DFT results

- La on Si's site with added H near the interface of nitrided SiO2 on the polar faces of 4H-SiC, 2.9 Å into the 4H-SiC from interface 1, the Si face, (0001), of 4H-SiC against nitrided SiO2: HISS (remark: one site in one model; shallow levels aren't counted; a broken-symmetry spin state) stable charge state in the p-type limit (EF at the top of the 4H-SiC valence band) 2 e, q at EF = E_CBM (4H-SiC) -1 e
- isolated Br atom on unsupported monolayer WS₂ (1H phase) with one upper-surface S vacancy: RPBE-D3(0) on r²SCAN+rVV10 geometries (remark: barely checked against measurements) ΔE_trap at the deepest site (relative to a pristine-sheet adatom, negative if trapped) -1.26 eV
- layered hexagonal Al₀.₇₅Sc₀.₂₅N, held flat, with Si substituted on 6.25% of cation sites and 2.08% of cation sites left vacant for charge compensation, in-plane lattice fixed to that of wurtzite (0001) at -2% biaxial strain, one Al₃₂Sc₁₂Si₃N₄₈ special quasirandom structure: r²SCAN+rVV10 effective coordination number of N 3.1, mean bond length around N 1.823 Å
- cleavage of the Ga–N bond by aqueous HF₂⁻ in the GaCl₂(H₂O)-NHGa(OH)₂(H₂O) cluster model of GaN, 3 additional explicit H₂O, etchant at 1 mol L⁻¹, path starting with binding of the new group at the metal center: ωB97M-V/SMD//B3LYP-D4 (remark: this method missed its lab check; includes the metal's uptake of water; the metal may hold too few waters; forms with a further bridge, which can be much lower, were left out) ΔEel(separated reactants → product complex) -115.7 kJ/mol
- rearranged form of amorphous InGaZnO4 with OH, recoil ejection of In from the surface, kick along the outward normal to the In atom, which has 6 In-O bonds to the surface and lies 2.19 Å below the highest atom, 1.16 nm² cell at 0 K, one trajectory after a recoil of 10.3 eV, the departing fragment being the kicked atoms with any ligands that hung on them, less any that have broken away: r²SCAN molecular dynamics (remark: may be off, as the trajectory didn't conserve energy well; a learned potential made the glass) E⊥ of the departing fragment at 13.3 fs 9.01 eV, E⊥ of the departing fragment at 26.8 fs 7.05 eV, E⊥ of the departing fragment at 41.8 fs 5.28 eV, E⊥ of the departing fragment at 59.8 fs 3.50 eV, E⊥ of the departing fragment at 83.8 fs 2.03 eV, E⊥ of the departing fragment at 116.8 fs 0.81 eV
- GaN (gallium nitride), Zn in an interstitial position (Znᵢ), uncharged defects at 1E20/cm3, mean over crystal directions: r²SCAN + T-matrix and Boltzmann transport (remark: this method missed its lab check) lattice contribution to the thermal conductivity at 200 K 145 W/m·K, lattice contribution to the thermal conductivity at 400 K 78.8 W/m·K, lattice contribution to the thermal conductivity at 600 K 57.6 W/m·K
- splitting of the silicon model compound SiH₂(SiH₃)-SiH₃ at the Si-Si bond by the OH⁻ anion in water, associative pathway, 2 additional explicit waters, etchant concentration 1 mol/L: ωB97M-V/SMD//B3LYP-D4 (remark: this method missed its lab check) ΔEel(separated reactants → product complex) -121.3 kJ/mol
- Si2H6 adsorbed on Si-terminated C54-TiSi2(111) precovered with 3.9 (Cp) per nm², surface cell area 1.82 nm²: optB88-vdW//rev-vdW-DF2 (remark: the same calculation in rev-vdW-DF2 missed its lab check on clean surfaces; the layer has a lower arrangement that the search missed) chemisorption or physisorption energy (negative if bound) -0.47 eV